Simulation summary

At the ωB97X-D3(BJ) level, the gas-phase abstraction TaH3Cp2 + Cl → TaH2Cp2 + HCl shows a partial atomic charge (Hirshfeld) on Ta in product 1 of 0.26 e, a r_Cl–H (new bond in product 2) of 1.28 angstrom, a Mayer bond order of the new Cl-H bond in the second product of 0.99 and a Hirshfeld charge of the chlorine atom in the second product of -0.13 e.